hafnium titanium vanadium nitride HfTi<sub>2</sub>V<sub>2</sub>N<sub>5</sub> (I4/mmm), (110) surface plane, film thickness 8.5 Å by TM (remark: doubtful: it includes the strain energy of another functional's geometry) -> surface energy 1.5 J/m2
magnesium platinum aluminum germanide Mg<sub>3</sub>PtAl<sub>3</sub>Ge<sub>2</sub> (P-62m), (10-10) surface plane, film thickness 11.7 Å by PBEsol -> surface energy 1.0 J/m2
rock-salt NpSb (001), film thickness 12.2 Å by r2SCAN -> surface energy 0.4 J/m2
lanthanum tin oxide La<sub>2</sub>SnO<sub>5</sub> (Pbam), (010) surface plane, film thickness 9.7 Å by r²SCAN+rVV10 -> surface energy 1.6 J/m2
TiFe3Al2 (P4/mmm), (101) surface, 10.9 Å film by PBEsol (remark: doubtful) -> surface energy 2.7 J/m2
gallium aluminum nitride Ga<sub>2</sub>Al<sub>3</sub>N<sub>5</sub> (C2/m), (100) surface plane, film thickness 9.8 Å by HSEsol (remark: doubtful: it includes the strain energy of another functional's geometry) -> surface energy 2.0 J/m2
Sr<sub>3</sub>AsBi (100) (Pmmn), film thickness 4.8 Å by PET-MAD-S 1.6 (machine-learned potential) -> surface energy 0.6 J/m2
Cd<sub>3</sub>S<sub>2</sub>Se (010) (Cc), film thickness 10.9 Å by TM (remark: doubtful: it includes the strain energy of another functional's geometry) -> surface energy 0.4 J/m2
Hf2AsP (R3m), (11-20) surface, 7.3 Å film by PBEsol -> surface energy 1.9 J/m2
intermetallic VRh<sub>4</sub>Pt<sub>4</sub> (110) (I4/mmm), film thickness 17.3 Å by PET-OMat-S (machine-learned potential) -> surface energy 2.0 J/m2
Hf2RuAu6 (C2/m), (001) surface, 12.4 Å film by HSE06 (remark: doubtful: it includes the strain energy of another functional's geometry) -> surface energy 1.5 J/m2
yttrium bismuth vanadium oxide YBiV<sub>2</sub>O<sub>8</sub> (I-4m2), (100) surface plane, film thickness 3.6 Å by HSE06 -> surface energy 0.5 J/m2